## orthorhombic Ba4SbCl5 in Pmn21
the study of doping limits (r2SCAN, against HSE06's band edges) results
n-type doping limit below the conduction band minimum: -0.213 eV

## CaGa2Te4 in Cccm
the study of doping limits (r2SCAN+rVV10, against HSE06's band edges) results
n-type doping limit below the conduction band minimum: -0.287 eV
p-type doping limit relative to the valence band maximum: 0.11 eV

## monoclinic CuHgInTe3 in Cm
the study of doping limits (r2SCAN+rVV10, against HSE06's band edges) results
n-type doping limit below the conduction band minimum: 0.135 eV
p-type doping limit relative to the valence band maximum: -0.05 eV

## Mg2Zn3Se5 in I-4m2
the study of doping limits (r2SCAN+rVV10, against HSE06's band edges) results
n-type doping limit below the conduction band minimum: -0.08 eV
p-type doping limit relative to the valence band maximum: -0.07 eV
larger of the doping-limit offsets E_C − E_lim(n) and E_lim(p) − E_V: -0.07 eV

## NaGe2N3 in Cmc21
the study of doping limits (r2SCAN+rVV10, against HSE06's band edges) results
n-type doping limit below the conduction band minimum: -0.28 eV
p-type doping limit relative to the valence band maximum: 0.93 eV
larger of the doping-limit offsets E_C − E_lim(n) and E_lim(p) − E_V: 0.93 eV

## Mg3CdO4 in Pmn21
the study of doping limits (r2SCAN, against HSE06's band edges) results
n-type doping limit below the conduction band minimum: -1.05 eV
p-type doping limit relative to the valence band maximum: 0.34 eV
doping limit (lesser of n-type and p-type): -1.05 eV

## triclinic Hf7SiO16 in P1
the study of doping limits (r2SCAN, against HSE06's band edges) results
n-type doping limit below the conduction band minimum: 1.36 eV

## triclinic GaSe2 in P-1
the study of doping limits (r2SCAN+rVV10, against HSE06's band edges) results
n-type doping limit below the conduction band minimum: 0.89 eV

## Tm3Ag3Sb4 in I-43d
the study of doping limits (r2SCAN, against HSE06's band edges) results
n-type doping limit below the conduction band minimum: 0.42 eV
p-type doping limit relative to the valence band maximum: -0.24 eV

## trigonal SrBi2O6 in P-31m
the study of doping limits (r2SCAN+rVV10, against HSE06's band edges) results
n-type doping limit below the conduction band minimum: -0.96 eV
p-type doping limit relative to the valence band maximum: 1.96 eV

## Cu3TaTe4 in P-43m
the study of doping limits (r2SCAN+rVV10, against HSE06's band edges) results
n-type doping limit below the conduction band minimum: 0.24 eV
p-type doping limit relative to the valence band maximum: -0.29 eV
doping limit (lesser of n-type and p-type): -0.29 eV

## CaTe2O5 in P21/c
the study of doping limits (r2SCAN, against HSE06's band edges) results
n-type doping limit below the conduction band minimum: 1.15 eV
p-type doping limit relative to the valence band maximum: 1.37 eV